DFT-PBE gives Rb5Ca2As3 (I4/mmm, No. 139) a lattice constant a of 5.411 Å, a lattice constant c of 25.56 Å, a density of 3.250 g/cm³, a mean distance to the nearest neighbour of 3.416 Å and a mean distance from Rb to its 11 nearest neighbours of 3.755 Å.
DFT-r2SCAN gives Hf2ZrCN2 (I4mm) a lattice constant a of 3.232 Å, a lattice constant c of 13.79 Å, a density of 11.26 g/cm³, a mean distance to the nearest neighbour of 2.267 Å and a shortest distance between two atoms of 2.230 Å.
DFT-PBE predicts that an Al dopant on a Zn site (Al_Zn) in Ca2ZnGeSi2 (Pmm2, No. 25) (site fraction 1/4) has a lattice constant a of 4.252 Å, a lattice constant b of 4.333 Å, a lattice constant c of 7.070 Å, a mean distance from the doped site to its 3 nearest neighbours of 2.418 Å and a change in volume per atom of 0.517 %.
DFT-PBEsol predicts that a Pb dopant on a Sn site (Pb_Sn) in Fe3Sn (P63/mmc, No. 194) (x_Pb = 25%) has a lattice constant a of 5.400 Å, a lattice constant c of 4.255 Å, a mean distance from the doped site to its 12 nearest neighbours of 2.729 Å and a change in volume per atom of 1.833 %.